At the PBEsol level, Ru2CoNi (space group Pmm2) shows a heat of formation of 0.12 eV per atom.
At the PET-OMAD-S (machine-learned potential) level, GaSb4As5 (space group No. 8) shows a heat of formation of 0.04 eV per atom.
At the PBE level, TaNb3P4 (space group Pmm2) (remark: doubtful: it includes the strain energy of another functional's geometry) shows a heat of formation of -0.77 eV per atom.
According to LAK, Au2AgLa3O6 (space group No. 12) (remark: doubtful: it includes the strain energy of another functional's geometry) has a heat of formation of -2.54 eV per atom.
According to r2SCAN, wurtzite SiC (started as wurtzite) (remark: doubtful: it includes the strain energy of another functional's geometry) has a heat of formation of -0.36 eV per atom. Measurements on SiC (β, cubic, F-43m) find a formation enthalpy of -65.3 kJ/mol, or -0.338 eV/atom (298 K).
At the PBE level, MnSc2SiN4 (space group No. 187) shows a heat of formation of -0.76 eV per atom.
According to LDA, Ga2InAsSb2 (space group No. 8) has a heat of formation of -0.15 eV per atom.
At the PBEsol level, TaBiO4 (space group No. 15) shows a heat of formation of -2.30 eV per atom.
According to PET-OMat-S (machine-learned potential), MnFeNi2 (space group Pmmm) has a heat of formation of -0.03 eV per atom.
At the r2SCAN+rVV10 level, SiO2 (space group No. 198) shows a heat of formation of -3.04 eV per atom. In the lab, SiO2 (alpha quartz, P3121) shows a formation enthalpy of -910.94 kJ/mol.
At the MS2 level, TlCsAs2F12 (space group No. 2) (remark: doubtful: it includes the strain energy of another functional's geometry) shows a heat of formation of -2.19 eV per atom.
At the LDA level, Cs3CdBr5 (space group I4/mcm) shows a heat of formation of -1.82 eV per atom.